Calculated properties

harmonic transition-state theory on optB88-vdW//rev-vdW-DF2 predicts that loss of hydrogen to the surface, cyclo[CH(SiH3)CHCHCHCH]* → cyclo[CH(SiH2)CHCHCHCH]* + H*, on Si-terminated C54-TiSi2(111) (remark: the same calculation in rev-vdW-DF2 missed its lab check on barriers) has a log10(kf/s⁻¹) at 200 °C of 11.1, a log10(kf/s⁻¹) at 300 °C of 11.3, a log10(kf/s⁻¹) at 400 °C of 11.5, a log10 of the reverse rate constant in s⁻¹ at 300 °C, per site at unit coverages of 9.3 and a log10 of the reaction probability per incident gas molecule at 300 °C of -0.4.

harmonic transition-state theory on optB88-vdW//rev-vdW-DF2 predicts that the reaction cyclo[CH(SiCl)CHCHCHCH]* → cyclo[CH(Si)CHCHCHCH]* + Cl* on Mo/Si-terminated tetragonal MoSi2(110) (remark: the same calculation in rev-vdW-DF2 missed its lab check on barriers; the saddle is mainly another motion than the bond's breaking) has a log10(kf/s⁻¹) at 200 °C of 8.1, a log10(kf/s⁻¹) at 300 °C of 9.1, a log10(kf/s⁻¹) at 400 °C of 9.8 and a log10 of the reverse rate constant in s⁻¹ at 300 °C, per site at unit coverages of 8.8.

harmonic transition-state theory on rev-vdW-DF2 predicts that CH2N(ads) → CH2(ads) + N(ads) on the Mo(110) surface (remark: this method missed its lab check on barriers) has a log10(kf/s⁻¹) at 200 °C of 3.9, a log10(kf/s⁻¹) at 300 °C of 5.5, a log10(kf/s⁻¹) at 400 °C of 6.7 and a log10 of the reverse rate constant in s⁻¹ at 300 °C, per site at unit coverages of -1.3.

harmonic transition-state theory on RPBE//rev-vdW-DF2 predicts that H transfer from adsorbed acac to the Ru(0001) surface to form adsorbed CH3C(O)CHC(CH2)O (acac: acetylacetonate) has a log10(kf/s⁻¹) at 200 °C of 11.0, a log10(kf/s⁻¹) at 300 °C of 11.4, a log10(kf/s⁻¹) at 400 °C of 11.7 and a log10 of the reverse rate constant in s⁻¹ at 300 °C, per site at unit coverages of 6.7.

harmonic transition-state theory on RPBE//rev-vdW-DF2 predicts that CH3CH2CH2CH2(ads) → CH3CH2CH2CH(ads) + H(ads) on the Ir(211) surface has a log10(kf/s⁻¹) at 200 °C of 13.0, a log10(kf/s⁻¹) at 300 °C of 13.1, a log10(kf/s⁻¹) at 400 °C of 13.1 and a log10 of the reverse rate constant in s⁻¹ at 300 °C, per site at unit coverages of 7.5.

harmonic transition-state theory on rev-vdW-DF2 predicts that loss of one O atom from adsorbed WOCl2 to the surface, forming WCl2* and O*, on Si-terminated WSi2(112) in the tetragonal phase (remark: this method missed its lab check on barriers) has a log10(kf/s⁻¹) at 200 °C of 6.6, a log10(kf/s⁻¹) at 300 °C of 7.7 and a log10(kf/s⁻¹) at 400 °C of 8.4.

harmonic transition-state theory on optB88-vdW//rev-vdW-DF2 predicts that CH3Cl* dissociation into CH3* + Cl* on ScSi(010) (Sc/Si termination, c < a < b setting) (remark: the same calculation in rev-vdW-DF2 missed its lab check on barriers; the program warned about an electronic state) has a log10(kf/s⁻¹) at 200 °C of 11.9, a log10(kf/s⁻¹) at 300 °C of 12.0, a log10(kf/s⁻¹) at 400 °C of 12.0 and a log10 of the reverse rate constant in s⁻¹ at 300 °C, per site at unit coverages of -12.4.

harmonic transition-state theory on rev-vdW-DF2 predicts that CH3CH(CH2)NC(CH3)NC(CH2)CH2(a) → CH3C(N)NC(CH2)CH2(a) + CH3CHCH2(a) on the copper (111) surface (remark: this method missed its lab check on barriers) has a log10(kf/s⁻¹) at 200 °C of 0.4, a log10(kf/s⁻¹) at 300 °C of 2.8, a log10(kf/s⁻¹) at 400 °C of 4.4 and a log10 of the reverse rate constant in s⁻¹ at 300 °C, per site at unit coverages of 5.0.

harmonic transition-state theory on optB88-vdW//rev-vdW-DF2 gives the reaction AlCpI* → Al(Cp)* + I* on Al/Ni-terminated NiAl(110) (remark: the same calculation in rev-vdW-DF2 missed its lab check on barriers; no saddle was found on the path) a log10(kf/s⁻¹) at 200 °C of 13.0, a log10(kf/s⁻¹) at 300 °C of 13.0, a log10(kf/s⁻¹) at 400 °C of 13.1 and a log10 of the reverse rate constant in s⁻¹ at 300 °C, per site at unit coverages of 9.7.

harmonic transition-state theory on RPBE//rev-vdW-DF2 predicts that the reaction Ti(CH3)(Cp)* → Ti(CH3)* + (Cp)* on Si-terminated TiSi(210) (axes b < c < a) (remark: the saddle has no imaginary mode on a rigid slab; DFT didn't follow the whole path) has a log10(kf/s⁻¹) at 200 °C of -6.6, a log10(kf/s⁻¹) at 300 °C of -3.2, a log10(kf/s⁻¹) at 400 °C of -0.8 and a log10 of the reverse rate constant in s⁻¹ at 300 °C, per site at unit coverages of 9.5.

harmonic transition-state theory on optB88-vdW//rev-vdW-DF2 predicts that the reaction C6H6* → cyclo[CCHCHCHCHCH]* + H* on Al-terminated Al3Ti(110) (remark: the same calculation in rev-vdW-DF2 missed its lab check on barriers) has a log10(kf/s⁻¹) at 200 °C of -2.4, a log10(kf/s⁻¹) at 300 °C of 0.2, a log10(kf/s⁻¹) at 400 °C of 2.0, a log10 of the reverse rate constant in s⁻¹ at 300 °C, per site at unit coverages of 4.0 and a log10 of the reaction probability per incident gas molecule at 300 °C of -10.2.

harmonic transition-state theory on optB88-vdW//rev-vdW-DF2 gives Mo(NH)(OH)Cl2* → Mo(OH)Cl2* + NH* on the Mo/N-terminated β-Mo2N(001) surface (remark: the same calculation in rev-vdW-DF2 missed its lab check on barriers; the program warned about an electronic state) a log10(kf/s⁻¹) at 200 °C of -1.2, a log10(kf/s⁻¹) at 300 °C of 1.2 and a log10(kf/s⁻¹) at 400 °C of 3.0.

harmonic transition-state theory on r²SCAN+rVV10//rev-vdW-DF2 gives the reaction CH3NC(CH3)NCH* → CH2NC(CH3)NCH* + H* on Al/Co-terminated CoAl(110) (remark: the same calculation in rev-vdW-DF2 missed its lab check on barriers; the slab's lower magnetic state isn't used) a log10(kf/s⁻¹) at 200 °C of 7.1, a log10(kf/s⁻¹) at 300 °C of 8.0, a log10(kf/s⁻¹) at 400 °C of 8.6 and a log10 of the reverse rate constant in s⁻¹ at 300 °C, per site at unit coverages of 4.3.

harmonic transition-state theory on r²SCAN+rVV10//rev-vdW-DF2 gives CH2NH* → CH2* + NH* on Hf/N-terminated HfN(100) (remark: the same calculation in rev-vdW-DF2 missed its lab check on barriers; the program warned about an electronic state) a log10(kf/s⁻¹) at 200 °C of -0.4, a log10(kf/s⁻¹) at 300 °C of 2.1, a log10(kf/s⁻¹) at 400 °C of 3.8, a log10 of the reverse rate constant in s⁻¹ at 300 °C, per site at unit coverages of 3.4 and a log10 of the reaction probability per incident gas molecule at 300 °C of 0.0.

harmonic transition-state theory on optB88-vdW//rev-vdW-DF2 predicts that CCO(ads) → C2(ads) + O(ads) on the Rh(211) surface (remark: the same calculation in rev-vdW-DF2 missed its lab check on barriers) has a log10(kf/s⁻¹) at 200 °C of -6.8, a log10(kf/s⁻¹) at 300 °C of -3.5, a log10(kf/s⁻¹) at 400 °C of -1.2 and a log10 of the reverse rate constant in s⁻¹ at 300 °C, per site at unit coverages of -2.6.

harmonic transition-state theory on optB88-vdW//rev-vdW-DF2 gives surface decomposition of SiClI3* to SiI3* + Cl* on the Si termination of TaSi2(10-12) (remark: the same calculation in rev-vdW-DF2 missed its lab check on barriers; the path may rise further; only an estimate, as no saddle converged; further bonds break past the saddle) a log10(kf/s⁻¹) at 200 °C of 10.1, a log10(kf/s⁻¹) at 300 °C of 10.5, a log10(kf/s⁻¹) at 400 °C of 10.8, a log10 of the reverse rate constant in s⁻¹ at 300 °C, per site at unit coverages of -1.0 and a log10 of the reaction probability per incident gas molecule at 300 °C of -0.5.

harmonic transition-state theory on optB88-vdW//rev-vdW-DF2 gives the reaction Ru(C6H6)* → Ru(cyclo[CCHCHCHCHCH])* + H* on Al-terminated RuAl(100) (remark: the same calculation in rev-vdW-DF2 missed its lab check on barriers) a log10(kf/s⁻¹) at 200 °C of -9.1, a log10(kf/s⁻¹) at 300 °C of -5.3, a log10(kf/s⁻¹) at 400 °C of -2.6 and a log10 of the reverse rate constant in s⁻¹ at 300 °C, per site at unit coverages of 2.6.

harmonic transition-state theory on optB88-vdW//rev-vdW-DF2 gives the reaction CH3C(CH2)(CH3)NH2* → CH3C(CH)(CH3)NH2* + H* on Ni(111) (remark: the same calculation in rev-vdW-DF2 missed its lab check on barriers) a log10(kf/s⁻¹) at 200 °C of 9.3, a log10(kf/s⁻¹) at 300 °C of 10.0, a log10(kf/s⁻¹) at 400 °C of 10.5 and a log10 of the reverse rate constant in s⁻¹ at 300 °C, per site at unit coverages of 7.2.

harmonic transition-state theory on r²SCAN+rVV10//rev-vdW-DF2 predicts that the reaction TiNCl* + H* → TiN* + HCl* on N/Ti-terminated TiN(100) (remark: the same calculation in rev-vdW-DF2 missed its lab check on barriers; freeing the products takes more than this barrier; a lower minimum lies just before the saddle; only an estimate, as no saddle converged; a reactant or product has no intact minimum) has a log10 of the forward rate coefficient in s⁻¹ per surface site at 200 °C, for unit coverages of the reactants of -13.1, a log10 of the forward rate coefficient in s⁻¹ per surface site at 300 °C, for unit coverages of the reactants of -8.3 and a log10 of the forward rate coefficient in s⁻¹ per surface site at 400 °C, for unit coverages of the reactants of -4.9.

harmonic transition-state theory on r²SCAN+rVV10//rev-vdW-DF2 predicts that chlorine abstraction from CpTiCl3* by AlH3* to yield CpTiCl2* and AlH3Cl* on the Al-terminated (110) surface of γ-TiAl (remark: the same calculation in rev-vdW-DF2 missed its lab check on barriers; the energy of spin polarization is rev-vdW-DF2's; the path may rise further; only an estimate, as no saddle converged; the slab's lower magnetic state isn't used; further bonds break past the saddle) has a log10 of the forward rate coefficient in s⁻¹ per surface site at 200 °C, for unit coverages of the reactants of 8.5, a log10 of the forward rate coefficient in s⁻¹ per surface site at 300 °C, for unit coverages of the reactants of 9.2 and a log10 of the forward rate coefficient in s⁻¹ per surface site at 400 °C, for unit coverages of the reactants of 9.6.

harmonic transition-state theory on r²SCAN+rVV10//rev-vdW-DF2 gives the reaction CN* → C* + N* on Si-terminated CoSi2(111) precovered with 16.1 Si per nm² (surface cell area 1.12 nm²) (remark: the same calculation in rev-vdW-DF2 missed its lab check on clean surfaces' barriers; the saddle has no imaginary mode on a rigid slab; the surface itself rearranges) a log10(kf/s⁻¹) at 200 °C of -9.5, a log10(kf/s⁻¹) at 300 °C of -5.9 and a log10(kf/s⁻¹) at 400 °C of -3.3.

harmonic transition-state theory on optB88-vdW//rev-vdW-DF2 predicts that Al(C2H5)I* → Al(C2H5)* + I* on the Al-terminated θ-CuAl2(001) surface (remark: the same calculation in rev-vdW-DF2 missed its lab check on barriers; the saddle has no imaginary mode on a rigid slab) has a log10(kf/s⁻¹) at 200 °C of 9.5, a log10(kf/s⁻¹) at 300 °C of 10.1, a log10(kf/s⁻¹) at 400 °C of 10.5 and a log10 of the reverse rate constant in s⁻¹ at 300 °C, per site at unit coverages of 12.2.

harmonic transition-state theory on optB88-vdW//rev-vdW-DF2 predicts that the decomposition of chemisorbed or physisorbed SiCl4 to surface-bound SiCl3 and Cl on Ni/Si-terminated NiSi(111) (remark: the same calculation in rev-vdW-DF2 missed its lab check on barriers) has a log10(kf/s⁻¹) at 200 °C of 6.6, a log10(kf/s⁻¹) at 300 °C of 7.6, a log10(kf/s⁻¹) at 400 °C of 8.3, a log10 of the reverse rate constant in s⁻¹ at 300 °C, per site at unit coverages of -5.7 and a log10 of the reaction probability per incident gas molecule at 300 °C of -3.9.

harmonic transition-state theory on RPBE//rev-vdW-DF2 gives the reaction CH3I* → CH3* + I* on W(110) a log10(kf/s⁻¹) at 200 °C of 9.6, a log10(kf/s⁻¹) at 300 °C of 10.2, a log10(kf/s⁻¹) at 400 °C of 10.7, a log10 of the reverse rate constant in s⁻¹ at 300 °C, per site at unit coverages of -5.8 and a log10 of the reaction probability per incident gas molecule at 300 °C of -0.8.